formula	system	method	remark	mean bond distance between the molybdenum atom and its first neighbours [Å]	deviation of the molybdenum position from the ideal site [Å]	mean nearest-neighbour distance at the substitution site in the pristine host [Å]
WSe2 (2H polytype, P63/mmc) containing 6.7×10²⁰ Mo atoms per cm³ on 4.17% of its W lattice sites	bulk layered crystal, neutral dopants (q = 0) in a periodic array, cell vectors fixed at the undoped r2SCAN+rVV10 lattice, site symmetry -6m2	r²SCAN+rVV10	not checked against measurements	2.533	0.00	2.533